Simulation summary

| Crystal | Symmetry | System | Method | Remark | Work function φ [eV] |
|---|---|---|---|---|---|
| Zr2PtGe | - | (010) film, about 8 Å thick (on the ordered crystal's own axes), with Pd for the outermost Pt | r2SCAN | - | 3.7 |
| La6GaSn2 | - | (10-10) film, about 7 Å thick (on the ordered crystal's own axes), with Sc for the outermost La | r2SCAN | - | 3.3 |
| Ir1 Pd1 Ru1 | P3m1 | (11-20) surface, 8.1 Å thick film | PBEsol | - | 4.8 |
| Nb2MoNi | P4/mmm | (110) surface, 4.5 Å film | PBEsol | - | 4.3 |
| Ag1 F5 K1 | C2/m | (100) surface, 8.5 Å thick film | r²SCAN+D3(BJ) | - | 8.9 |
| Au1 Bi1 In1 | P6_3mc | (11-20) surface, 9.0 Å thick film | HSE06 | doubtful | 3.9 |
| Ca1 La1 Si2 | - | (001)-oriented slab, ~13 Å thick, indexed on the ordered crystal's axes, outermost Si replaced by Sn | HSE06 | - | 3.9 |
| Cu2 Mg3 Rh1 | P4/mmm | (110) surface, 11.1 Å thick film | r²SCAN+SOC | - | 4.1 |